{"compound": "alpha-quartz SiO2", "space_group": "P3221", "system": "F on O's site next to P on Si's site, charge +1, spin 1/2, about C1 symmetry, nucleus: O with 2 Si at 1.61 to 1.62 Å, 3.32 Å from the atom with the most spin", "method": "r²SCAN on HSE06 geometries", "remark": "this charge is never the stable one", "quadrupole coupling eQVzz/h of ¹⁷O [MHz]": -5.08, "net spin on the atom (in its Voronoi cell) [electrons]": 0.010}
{"compound": "α-aluminum(III) oxide", "space_group": "R3̄c, no. 167", "system": "Mg-H pair (Mg_Al–Hᵢ), charge -1, spin 1/2, about C3 symmetry, nucleus: O with 3 Al at 1.82 to 1.91 Å and 1 Mg at 1.99 Å, 2.1 Å from the atom with the most spin, mean of 3 alike", "method": "DD-PBE0 on HSE06 geometries", "remark": "this charge is never the stable one; the sign means little, as η is near 1", "quadrupole coupling eQVzz/h of ¹⁷O [MHz]": 2.22}
{"compound": "monoclinic HfO2", "space_group": "P21/c", "system": "interstitial Hf, charge -1, spin 1/2, about C1 symmetry, nucleus: O with 4 Hf at 2.10 to 2.26 Å, 3.26 Å from the atom with the most spin", "method": "r²SCAN on HSE06 geometries", "quadrupole coupling eQVzz/h of ¹⁷O [MHz]": -1.01, "net spin on the atom (in its Voronoi cell) [electrons]": 0.062}
{"compound": "monoclinic ZrO2", "space_group": "P21/c", "system": "Ti on Zr's site, charge -2, spin 1, about C1 symmetry, nucleus: O with 3 Zr at 2.10 to 2.22 Å and 1 Ti at 2.25 Å, 2.25 Å from the atom with the most spin", "method": "r²SCAN on HSE06 geometries", "quadrupole coupling eQVzz/h of ¹⁷O [MHz]": 0.41, "net spin on the atom (in its Voronoi cell) [electrons]": 0.037}
{"compound": "anatase titanium(IV) oxide", "system": "Ti vacancy, charge -1, spin 1/2, about Cs symmetry, nucleus: O with 1 O at 1.31 Å and 2 Ti at 2.01 to 2.23 Å, 1.31 Å from the atom with the most spin", "method": "r²SCAN on HSE06 geometries", "remark": "this charge is never the stable one; the state is in doubt", "quadrupole coupling eQVzz/h of ¹⁷O [MHz]": -12.9, "net spin on the atom (in its Voronoi cell) [electrons]": 0.420}
{"compound": "hafnium zirconate", "space_group": "Pc, no. 7", "system": "interstitial O, polar orthorhombic phase, Hf and Zr in alternate (001) planes, charge -1, spin 1/2, about C1 symmetry, nucleus: O with 1 O at 2.00 Å, 2 Hf at 2.07 to 2.44 Å and 2 Zr at 2.11 to 2.87 Å, part of the defect and with the most spin", "method": "r²SCAN on HSE06 geometries", "remark": "this charge is never the stable one", "quadrupole coupling eQVzz/h of ¹⁷O [MHz]": -7.58, "net spin on the atom (in its Voronoi cell) [electrons]": 0.518}
{"compound": "4H-SiC", "space_group": "P63mc", "system": "O on C's site next to interstitial O, 4H polytype, charge +1, spin 1/2, on the hexagonal site of C, about Cs symmetry, nucleus: O with 1 C at 1.43 Å and 1 Si at 1.59 Å, part of the defect, 2.39 Å from the atom with the most spin", "method": "r²SCAN on HSE06 geometries", "remark": "this charge is never the stable one", "quadrupole coupling eQVzz/h of ¹⁷O [MHz]": -8.24, "net spin on the atom (in its Voronoi cell) [electrons]": 0.029}
{"compound": "B4 zinc monoxide", "system": "As on the O site, charge +1, spin 1, about C1 symmetry, nucleus: O with 4 Zn at 1.93 to 2.00 Å, 3.26 Å from the atom with the most spin, mean of 3 alike", "method": "r²SCAN on HSE06 geometries", "quadrupole coupling eQVzz/h of ¹⁷O [MHz]": -0.95, "net spin on the atom (in its Voronoi cell) [electrons]": 0.060}
{"compound": "HfSiO4", "space_group": "I41/amd", "system": "vacancy of O next to interstitial H, charge -2, spin 1/2, about C1 symmetry, nucleus: O with 1 Si at 1.72 Å and 2 Hf at 2.09 to 2.21 Å, 3.79 Å from the atom with the most spin", "method": "PBEsol on HSE06 geometries", "remark": "the sign means little, as η is near 1", "quadrupole coupling eQVzz/h of ¹⁷O [MHz]": 2.50}
{"compound": "indium gallium zinc oxide", "space_group": "P2/m, no. 10", "system": "Zn antisite on the Ga site, Ga and Zn ordered in rows, charge 0, spin 1/2, about Cs symmetry, nucleus: O with 3 Zn at 1.98 to 1.99 Å and 1 Ga at 2.00 Å, 2.62 Å from the atom with the most spin", "method": "r²SCAN on HSE06 geometries", "quadrupole coupling eQVzz/h of ¹⁷O [MHz]": -2.20, "net spin on the atom (in its Voronoi cell) [electrons]": 0.096}